Calculated properties

We ran rev-vdW-DF2 on H2* → 2 H* on aluminum-terminated Al3Ta(110) precovered with 15.8 tantalum atoms per square nanometre (in-plane cell area 1.4 nm²) (remark: not checked against measurements; an adsorbed state may be short-lived; it may split as it lands) and found that its surface reaction energy ΔE, each adsorbate in its own cell is -1.82 eV.
We ran RPBE//rev-vdW-DF2 on the elementary step C2H5* + * → CH3* + CH2* on Ir(100) (remark: not checked against measurements) and found that its surface reaction energy ΔE, each adsorbate in its own cell is -0.01 eV.
We ran r2SCAN+rVV10 on the reaction Hf-O + NH3 → Hf-NH2 + H-O of one molecule with one Hf-O bond in amorphous phase of Hf2Si2O5N2 (for cleavage of one 2.02 Å bond selected for a low transition-state energy, where the attacked Hf has 6 O neighbors and the departing O has 2 Hf neighbors, with an Hf–O–Hf angle of 104°) (remark: this method missed its lab check on reaction energies; a learned potential made the glass; other bonds change too; the search is unsure in glasses with a metal; includes a lasting rearrangement of the glass) and found that its net reaction energy E_rxn (reference: molecule in vacuum and empty glass matrix, negative values favorable) is -1.05 eV.
When the reaction Co(EtCp)* + H* → Co* + EtCpH* on Co/Si-terminated CoSi2(110) (EtCpH: 1-ethylcyclopentadiene) is calculated with rev-vdW-DF2 (remark: this method puts whole depositions too far uphill), the surface reaction energy ΔE, each adsorbate in its own cell is -0.58 eV.
We ran r2SCAN+rVV10//rev-vdW-DF2 on CH3OH* → CH3O* + H* on EtCp-precovered Rh(111) (1.9 EtCp/nm²) (in-plane cell area 1.57 nm²) (remark: not checked against measurements; the slab's lower magnetic state isn't used) and found that its surface reaction energy ΔE, each adsorbate in its own cell is -0.25 eV.
When the reaction In(CH3)2* + H* → InCH3* + CH4(g) (elimination from an adsorbed fragment; the group's CH3 leaves with the other site's H) at two bonded surface atoms (Ga-H and N-In(CH3)2) on otherwise clean GaN(10-10) (1.32 nm² cell) is calculated with rev-vdW-DF2//r2SCAN+rVV10 (remark: not checked against measurements; the surface rearranged as it relaxed), the net reaction energy to the desorbed, separated products is 0.32 eV, the reaction energy ΔE before by-product desorption, products adsorbed is 0.11 eV and the desorption energy of the volatile product is 0.21 eV.
When the reaction Zn-O + H2 → Zn-H + H-O of one molecule with one Zn-O bond in amorphous phase of ZnSnO3 (one representative bond of length 1.99 Å between the attacked Zn (bound to 4 O) and the departing O (bound to 4 Zn, at 90°, 109° and 113° to the bond)) is calculated with r2SCAN on r2SCAN+rVV10 geometries (remark: the same calculation in r2SCAN+rVV10 missed its lab check on reaction energies; a learned potential made the glass; other bonds change too; the search is unsure in glasses with a metal; reducing the cations instead may be far more favourable), the net reaction energy E_rxn (reference: molecule in vacuum and empty glass matrix, negative values favorable) is 0.94 eV.
We ran r2SCAN+rVV10 on the reaction C2H5* → H* + C2H4(g) (β-hydride elimination; the group's β H atom goes to a surface P atom that is bonded to its site) at two bonded surface atoms (Ga-C2H5 and bare P) on otherwise adsorbate-free GaP(110) surface (A = 1.25 nm² per surface cell) (remark: not checked against measurements) and found that its net reaction energy to the desorbed, separated products is 1.20 eV, its reaction energy ΔE before by-product desorption, products adsorbed is 0.62 eV and its desorption energy of the volatile product is 0.58 eV.
We ran r2SCAN+rVV10 on the reaction SiH2Cl* → SiHCl* + H* (decomposition of an adsorbed fragment; the group's H moves to a surface Si atom that is three or more bonds from its site, and its Si atom bonds to a surface Si atom that is two bonds from its site) at the two atoms of one dimer (Si-SiH2Cl and Si-Cl) on otherwise clean Si(001)-2×1 with its in-plane lattice constant strained by −1.5% (A = 2.29 nm² per surface cell) (remark: not checked against measurements; a bare dimer is flat rather than buckled in some state; the reference surface relaxed to a lower form) and found that its reaction energy ΔE is -0.52 eV and its ΔEr to the product at the lowest-energy site found is -0.93 eV.
When the reaction Al(CH3)3* → Al(CH3)2* + CH3* on Al/Sc-terminated Al3Sc(111) precovered with 8.6 CH3 per nm² (1.16 nm² cell) is calculated with rev-vdW-DF2 (remark: this method puts whole depositions too far uphill), the surface reaction energy ΔE, each adsorbate in its own cell is 1.15 eV.
When the reaction Cu(CH3N(CH3)CH2C(CH3)O)* → Cu* + CH3N(CH3)CH2C(CH3)O* on Al/Cu-terminated θ-CuAl2(101) is calculated with rev-vdW-DF2 (remark: this method puts whole depositions too far uphill), the surface reaction energy ΔE, each adsorbate in its own cell is -0.26 eV.
We ran RPBE//r2SCAN+rVV10 on the ligand transfer F* + SiCl(CH3)3 → Cl* + SiF(CH3)3, which hands Cl to a top Mg atom (originally bonded to 5 F) on (110)-oriented MgF2 surface (surface area of 1.58 nm² per cell) (remark: not checked against measurements; the ligand ends on another atom) and found that its ΔE (most strongly bound state found → separated products) is 0.34 eV.
When SiH2Cl2* → SiH2Cl* + Cl* on Ni/Si-terminated NiSi(111) with 1.9 (EtCp) per nm² already adsorbed (in-plane cell area 1.54 nm²) is calculated with r2SCAN+rVV10//rev-vdW-DF2 (remark: not checked against measurements; an adsorbed state may be short-lived), the surface reaction energy ΔE, each adsorbate in its own cell is -1.57 eV.
When *SiF3CH3 → *SiF2CH3 + *F on Mo5Si3(110) (Si-terminated) is calculated with optB88-vdW//rev-vdW-DF2 (remark: not checked against measurements), the surface reaction energy ΔE, each adsorbate in its own cell is -0.12 eV.
We ran rev-vdW-DF2 on *CH3N(CH3)CH2CHNCH2 → *CH3N(CH3)CH2CHNCH + *H on NiAl(100) (Al-terminated) (remark: not checked against measurements) and found that its surface reaction energy ΔE, each adsorbate in its own cell is -0.10 eV.
We ran rev-vdW-DF2 on the reaction H2O* → OH* + H* on Si-terminated HfSi(210) (axes b < c < a) (remark: not checked against measurements) and found that its surface reaction energy ΔE, each adsorbate in its own cell is -0.54 eV.